{"formula": "Bi2TiO5", "sg": "Pnma", "xc": "r2SCAN shifted to the HSE06 gap with spin–orbit coupling", "refractive index extrapolated to infinite wavelength": 2.32, "high-frequency relative permittivity": 5.37, "n(589 nm)": 2.42, "Δn(λ → ∞)": 0.077, "birefringence (λ = 589 nm)": 0.100, "Abbe number Vd": 17}
{"formula": "Ti2NbFe5B2", "sg": "P4/mbm", "xc": "DFT-r2SCAN", "formation energy from the elements [eV per atom]": -0.23}
{"formula": "Cu2FeIrO4", "sg": "P-3m1", "xc": "r2SCAN+U", "dNN(Cu–O) [angstrom]": 1.82, "dNN(Ir–O) [angstrom]": 2.05, "dNN(Fe–O) [angstrom]": 2.06}
{"formula": "La3Zn2Ge2", "sg": "Immm", "xc": "DFT-r2SCAN", "slope of ln(magnetic moment) vs. ln(volume)": 0.01, "bulk modulus (K) [GPa]": 64.4}